Computed values

Crystal, Space group, System, Method, Remark, Result
additional nickel atom in the amorphous LaAlO3 matrix, -, "charge state +3, E_F at midgap, averaged over the lowest-energy site of each cell", PBEsol on r²SCAN geometries, not checked against measurements; a learned potential made the glass, solution energy referenced to bulk Ni 2.98 eV; incorporation energy relative to an isolated Ni atom -2.48 eV
wurtzite BeO doped with 41.7% Mg on the cation sites, -, "fully relaxed, one Be28Mg20O48 SQS, uniform switching through the layered hexagonal (P6_3/mmc) structure", r²SCAN+rVV10, this method missed its lab check; real films switch at far lower fields, "E_c,int from the path's maximum slope, forward direction 32.6 MV/cm; intrinsic E_c from the steepest slope of the path (backward) 38.3 MV/cm"
Si2N2O, Cmc21, "Cr on Si's site, charge +1, spin 1/2, about C1 symmetry, nucleus: Cr with 1 O at 1.70 Å and 3 N at 1.75 to 1.77 Å, part of the defect and with the most spin", DD-PBE0 on HSE06 geometries, -, net spin within the atom's Voronoi cell 1.173 electrons
aqueous cleavage of the Si-O bond of Si(OH)3-OB(OH)3⁻ (a cluster model of borosilicate glass) by F⁻ with NH4⁺, -, "extra explicit H2O: 3, etchant: 1 mol/L, preassociated, mechanism: associative", PBE0-D3(BJ)/SMD//B3LYP-D4, this method missed its lab check, "free energy of the pre-reaction complex with respect to the isolated reactants at 25 °C -2.6 kJ/mol; Gibbs free energy of the first transition state (Si-F bond formation) relative to the separated reactants at 25 °C 49.8 kJ/mol; G_rel of the 1st intermediate (adduct, T = 25 °C, referenced to separated reactants) 38.2 kJ/mol; Gibbs free energy of the second intermediate (adduct) relative to the separated reactants at 25 °C 40.0 kJ/mol; ΔG(TS3, Si–O cleavage) vs. separated reactants at 25 °C 47.3 kJ/mol; G_rel of the product complex (25 °C, reference: infinitely separated reactants) 21.8 kJ/mol"
carbon, Fd-3m, "substitutional Li atom, charge +1, spin 1, about C3v symmetry, nucleus: C with 4 C at 1.47 to 1.55 Å, 1.47 Å from the atom with the most spin, mean of 6 alike", HSE06, may be spin-contaminated, ¹³C isotropic hyperfine parameter a_iso -9.03 MHz; ¹³C anisotropic hyperfine parameter b (A∥ = a + 2b) 1.24 MHz; net spin within the atom's Voronoi cell 0.006 electrons; N_s↑ − N_s↓ in the atom's PAW sphere -0.003 electrons; site-projected net spin of p character (PAW sphere) -0.004 electrons
amorphous In-Ga-Zn-O (In:Ga:Zn = 1:1:4), -, "O atom (bonded to 2 In, 1 Ga and 1 Zn; 2.96 Å from the defect) at an O vacancy holding two H (charge +2; as one H on metal and a hydroxyl; the missing O was bonded to 2 In and 2 Zn; nearest metals In at 1.9 Å, Zn at 2.1 Å, Zn at 2.2 Å, Ga at 3.1 Å and In at 3.2 Å)", LAK on r²SCAN geometries, such values missed their lab check; a learned potential made the glass, ¹⁷O C_Q -2.28 MHz
(101) surface of α-cristobalite SiO2 with 4.9 Q³ silanols/nm², -, "band of the O-H stretch of OH bonded to Si (2 modes per cell) at the reacting site before the step O-SiMe3* + AlCl3 → O-AlCl2* + SiMe3Cl (earlier: SiMe3(NMe2) binds at O-H and loses NMe2 as HNMe2), cell covering 1.6 square nanometres", PBEsol, "not checked against measurements; rough, from few k-points", "integrated IR absorption intensity per cell, summed over both in-plane polarisations 570 km/mol"
amorphous InGaZnO4 capped with amorphous SiO2, -, O atom (bonded to 2 Ga at 1.85 to 1.86 Å and 1 Zn at 2.14 Å; 3.2 Å from the defect's centre; 3.5 Å into the amorphous InGaZnO4 from the interface) at an O vacancy with added S (charge 0; 0.7 Å into the amorphous InGaZnO4 from the interface) in a stack, PBEsol ΔSCF on HSE06 geometries, atoms' shifts narrowly missed their lab check; one small model of the interface, O 1s core-level shift (CLS) referenced to the same atom in the defect-free cell -0.08 eV; O 1s initial-state shift referenced to the same atom without the defect 0.00 eV; final-state contribution to the O 1s core-level shift relative to the same atom without the defect -0.08 eV
4H-silicon carbide, -, "pair made of a native C interstitial and Si-site Mg, at a cubic (k) Si lattice site, total spin moment 0 μB in the 0 charge state and 1 μB in the -1 charge state", HISS, "such barriers missed their lab check, and real ones can be far lower", "classical thermal barrier for hole capture from the 1D configuration-coordinate model, starting charge state -1 1.76 eV; Marcus activation energy for hole capture by the defect in charge state -1 0.55 eV"
hydroxylated (010) surface of β-Ga2O3 with OH densities of 5.8 nm⁻² (terminal) and 5.8 nm⁻² (bridging), -, "surface O atom (bonded to H and Ga, and to Ti of the adsorbate; accepting an H bond from O, donating an H bond to O; 0.6 Å below the adsorbate-free surface's top heavy atom) beside the adsorbed product of the step O-H* + Ti(NMe2)4 → O-Ti(NMe2)3* + HNMe2, at a coverage of 0.73/nm²", r²SCAN on r²SCAN+rVV10 geometries, the product may have lower forms, "initial-state Bader charge of O (no core hole) -1.30 e; Bader charge on core-ionised O, counting the hole's positive charge -1.02 e"
NiCl2 adsorbed on Si-terminated NiSi2(111) precovered with 15.6 Ni per nm², -, 1.15 nm² cell, r²SCAN+rVV10//rev-vdW-DF2, the same calculation in rev-vdW-DF2 missed its lab check on clean surfaces, E_ads (negative if bound) -3.50 eV
amorphous In-Ga-Zn-O (In:Ga:Zn = 3:2:1), -, "O atom (bonded to 3 In and 1 Zn; to 4 In and 1 Zn without the defect; 3.11 Å from the defect) at an O vacancy holding two H (charge +2; as one H on metal and a hydroxyl; the missing O was bonded to 2 In, 1 Ga and 1 Zn; nearest metals Zn at 1.8 Å, Ga at 1.9 Å, In at 2.8 Å, In at 2.8 Å and In at 3.2 Å)", r2SCAN, such values missed their lab check; a learned potential made the glass, ¹⁷O C_Q -1.90 MHz; quadrupole asymmetry parameter η 0.38
diffusion of Au along the coincidence interface between Cu(111) and Ti-terminated TiN(111), -, "4:3 heterointerface supercell, azimuthal angle 30°, misfit strain of -2.4% and -2.4% accommodated in TiN", r2SCAN, this method missed its lab check; an idealized interface, "vacancy-mediated migration barrier of substitutional Au on Cu sites along [-101], as an Au–vacancy pair 0.76 eV; vacancy-mediated migration barrier of substitutional Au on Cu sites along [1-21], as an Au–vacancy pair 0.76 eV"
YAG (Y3Al5O12), Ia-3d, interstitial Au, r²SCAN with HSE06 band edges, a lower state may be missing; a charge may not be stable; the carriers may be the host's own; a further charge may be stable, highest stable charge state 5 e
SF6 on bare beta-Si3N4(0001), -, "coverage 0.67 × 10¹⁴ cm⁻², molecular state", HSE06-D3//r²SCAN+rVV10, "not checked against measurements; the surface is metastable, as it has a lower form; at best metastable, as a reacted form is lower in r2SCAN+rVV10", adsorption energy E_ads (negative = exothermic) -0.35 eV
CH2OH coadsorbed with EtCp on Mo(110) (EtCp preadsorbed at 2.3 nm⁻²), -, 1.75 nm² of surface per periodic cell, rev-vdW-DF2, this method missed its lab check on clean surfaces, "E_form (ref. CH4(g), H2O(g), H2(g)) 0.81 eV"
a shorted capacitor of polar (Pca21) Hf0.5Zr0.5O2 (001) between W(110) electrodes, -, "8 cation planes thick, ordered alloy, bcc W strained to fit the film, abrupt single-domain model, polarization counted from cubic fluorite, polarized from bottom to top, with one added H atom between cation planes 1 and 2 from the bottom, one per 79 Å², neutral cell, planes counted from the interface that the polarization points away from", r²SCAN+rVV10, not checked against measurements, "avg. cation Bader charge, cation plane no. 7 2.66 e; avg. cation Bader charge, cation plane no. 8 2.28 e"
La2Si2O7 in the amorphous state, -, "reaction La-O + CH3OH → La-OCH3 + H-O of one molecule with one La-O bond, local geometry of one site picked for low-energy transition and final states: 2.16 Å bond from the attacked La (6 O ligands) to the leaving O (bound to 3 La, angles to the bond 127° and 138°)", r²SCAN on r²SCAN+rVV10 geometries, "barely checked against measurements; a learned potential made the glass; other bonds change too; probably about 0.2 eV too low, to judge by coupled cluster on molecules; the search is unsure in glasses with a metal; the attacked bond doesn't fully break; the starting state may be no true minimum", reaction barrier measured from the molecule's most stable state beside the bond 0.77 eV
"aqueous cleavage of the Ge-Si bond of GeH-Si at a corner of a ten-atom cage cut from silicon and capped with H, as on a (111) face, with Si elsewhere (a cluster model of SiGe) by OH⁻", -, "3 more waters included explicitly, 1 mol dm⁻³ etchant, proceeds directly with no adduct", LC-ωPBE-D3(BJ)/SMD//B3LYP-D4, this method missed its lab check; the change with temperature is unreliable; ωB97M-V's barriers for Ge and SiGe are far above those from measured etch rates, "log₁₀(k_TST/s⁻¹) per bond (80 °C, [etchant] = 1 M) -10.0"
the aqueous cleavage of the Ga-Sb bond of Ga(OH)2(H2O)-SbH2 (a cluster model of GaSb) by HBr, -, "3 further explicit waters, etchant at 1 mol/L, its parts already together, a path on which the metal first binds the new group", PBE0-D3(BJ)/SMD//B3LYP-D4, this method missed its lab check; includes the metal's uptake of water; the metal may hold too few waters, "free energy of the pre-reaction complex with respect to the isolated reactants at 25 °C -34.3 kJ/mol; Gibbs free energy of the first transition state (Ga-Br bond formation) relative to the separated reactants at 25 °C -10.6 kJ/mol; Gibbs free energy of the first intermediate (bond intact, new non-water ligand on the metal) relative to the separated reactants at 25 °C -54.8 kJ/mol; Gibbs free energy change from the isolated reactants to the second transition state (hydrogen transfer) at 25 °C 45.4 kJ/mol; free energy of intermediate 2, with the bond unbroken and a new non-aqua ligand on the metal centre, relative to the isolated reactants at 25 °C 19.4 kJ/mol; ΔG(TS3, Ga–Sb cleavage) vs. separated reactants at 25 °C 32.4 kJ/mol"
baddeleyite-type hafnium oxide, -, "pair made of Hf-site Al and Hf-site Al, net magnetization 1 μB (q = +1), 0 μB (q = 0)", HSE06 + one-dimensional multiphonon theory, "the same atoms are lower as another defect; the host also self-traps holes; from an extrapolated curve; near or past the s-wave limit, so it only shows fast capture; such values missed their lab check badly, and real capture can be far faster", "direct NMP hole capture cross section, 300 K, charge state 0 5.1e-15 cm²; direct NMP hole capture cross section, 150 K, charge state 0 5.9e-15 cm²; hole capture coefficient C_p at 300 K by direct multiphonon capture, initial charge state 0 3.3e-08 cm³/s; thermal activation energy of σ_p near 300 K, hole capture by the defect in charge state 0 -0.01 eV"
clean Si(111)-(2×2) with adatoms, -, "reaction PH2C(CH3)3(g) → PHC(CH3)3* + H* (dissociative adsorption; PHC(CH3)3 goes to the Si rest atom and H to the Si adatom) at an adatom and the nearest rest atom (bare Si and bare Si), cell cross-section 1.54 nm² parallel to the surface", RPBE//r²SCAN+rVV10, r2SCAN+rVV10 missed its lab check on barriers; the path was followed in a higher electronic state, E_TS relative to separated reactants 0.07 eV; reverse barrier 1.16 eV
SiHCH3* → SiCH3* + H* on the Si-terminated Mo5Si3(110) surface, -, -, r²SCAN+rVV10//rev-vdW-DF2, the same calculation in rev-vdW-DF2 missed its lab check, forward activation barrier from the adsorbed reactant 0.26 eV
amorphous In-Zn oxide (In:Zn = 1:3), -, "Zn atom (bonded to 4 O; to 5 O without the defect; 3.69 Å from the defect) at interstitial H (charge -1; as H on metal; nearest metals Zn at 1.6 Å, Zn at 1.7 Å, In at 3.0 Å, Zn at 3.0 Å and In at 3.1 Å)", LAK on r²SCAN geometries, such values missed their lab check; a learned potential made the glass; the structure isn't a minimum in HSE06; usually not the lowest form at this charge, ⁶⁷Zn quadrupolar coupling constant C_Q 32.4 MHz
amorphous In-Ga oxide (In:Ga = 1:5), -, "O atom (bonded to 3 Ga; 3.24 Å from the defect) at interstitial H (charge -1; as a hydroxyl; nearest metals Ga at 2.6 Å, Ga at 2.6 Å, Ga at 2.8 Å, Ga at 2.8 Å and In at 3.0 Å)", r2SCAN, "not checked against measurements; a learned potential made the glass; the structure isn't a minimum in HSE06; metals trap two of the electrons, and in HSE06 such forms are almost never as stable as charge +1; includes a lasting rearrangement of the glass; without the cell's charged background, about 0.2 eV higher per unit of positive charge; with the core hole its sign may differ", initial-state contribution to the O 1s binding energy shift from the average over O atoms in the defect-free film 0.26 eV; change in the atom's initial-state O 1s binding energy on introducing the defect 0.28 eV
bare Ir(111), -, "band of the symmetric C-H stretch of CH3 bonded to Ir (one mode per cell) at the reacting site after the step SiMe3* → SiMe2* + Me* (earlier: SiMe3(NMe2) dissociates at its bond to NMe2), 1.0 nm² cell", PBEsol, such values missed their lab check in r2SCAN+rVV10; the product may have lower forms, wave number (harmonic) 2923 1/cm
zinc-blende ZnS, F-43m, "interstitial Al, in the lowest form on its migration path", r2SCAN, a rival form or path lies close; not checked against measurements, "relaxation volume (charge state +1, electron reservoir at the VBM) 20.5 Å^3; Ω_rel for q = +1 with E_F at the conduction-band minimum 29.8 Å^3"
bare Ru(0001), -, "band of the symmetric C-H stretch of CH2 bonded to C and three Ru (one mode per cell) at the reacting site after the step ZnEt* → Zn* + Et* (earlier: ZnEt2 dissociates at its bond to Et), 1.0 nm² cell", rev-vdW-DF2, such values missed their lab check in r2SCAN+rVV10; the product may have lower forms, wave number (harmonic) 2307 1/cm
diffusion of the Si self-interstitial along the coincidence interface of tetragonal WSi2(110) with Ti-terminated TiN(111), -, "4:9 heterointerface supercell, azimuthal angle 0.2°, misfit strain of 1.2% and 0.4% accommodated in TiN", RPBE, the same calculation in r2SCAN missed its lab check; an idealized interface, "migration barrier in the easiest direction minus the bulk's, plus the segregation energy -1.98 eV"
an O vacancy with added Cl near the interface of orthorhombic HfO2(100) on amorphous SiO2, -, 0.7 Å into the orthorhombic HfO2 from interface 1, HSE06, one site in one model, "net spin magnetic moment in charge state -1 0.00 Bohr magnetons; shortest bond distance from the Cl atom, to a neighbouring Hf, charge state -1 2.396 angstrom; IAO partial charge on Cl (charge state -1) -0.15 e"
a free-standing (110) film of 6 cation layers cut from rutile (P42/mnm) TiO2, -, "2×1 cell, bare, doped with 1 Ge for Ti per 38 Å² cell, dopants in the middle layers", LDA on r²SCAN+rVV10 geometries, not checked against measurements, solution energy (taking up rutile GeO2 and giving off rutile TiO2) 0.351 eV per Ge; magnitude of the change in the vacuum-level step ΔE_vac due to doping 0.02 eV
titanium monosilicide, Pnma, "Ar diffusing interstitially, highest saddle for diffusion along [010], Ar coordinated by 3 Ti and 2 Si, host Ti off lattice sites", r2SCAN, -, partial charge on argon from Bader analysis -0.43 e; Ar Bader volume 14.6 Å^3